Formula; Symmetry; Method; Result
Hf5Nb3; Pmmn; r2SCAN meta-GGA; "mass density 11.71 g/cm3; signed distance to the hull of all other phases (positive above) 23 meV/atom; atomisation energy per atom 6.37 eV per atom; density of states at the Fermi energy 0.94 per eV per atom"
CuCoAuSe3; P21/c; r2SCAN+rVV10; V/N 17.4 Å3/atom
FeNi3Si2; Pmc21; r2SCAN meta-GGA; E_form -0.42 eV per atom
Cr2MoO6; Pbcn; r2SCAN+U; V/N 10.3 Å3/atom
Au2IrO3; Pmn21; r2SCAN meta-GGA; V/N 14.2 Å3/atom
Rh4PtZn4Ge; R-3m; r2SCAN meta-GGA; magnetization M 0.00 μB/atom
NaCaP; P4/nmm; r2SCAN meta-GGA; energy difference (half-Heusler minus reference structure) -37 meV/atom
CsFeMoO5; P21; HSE06 hybrid DFT; computed band gap 4.19 eV
Pb2TiO4; P42/mbc; r2SCAN+rVV10; "mass density 7.83 g/cm3; signed distance to the hull of all other phases (positive above) 31 meV/atom; atomisation energy per atom 5.41 eV per atom"
TiWSn4; F222; r2SCAN meta-GGA; V/N 21.3 Å3/atom
ScGaN2; R-3m; r2SCAN meta-GGA; "mass density 5.71 g/cm3; signed distance to the hull of all other phases (positive above) 273 meV/atom; atomisation energy per atom 5.25 eV per atom"
Zr3FeCo2N; Fd-3m; r2SCAN meta-GGA; E_form -0.74 eV per atom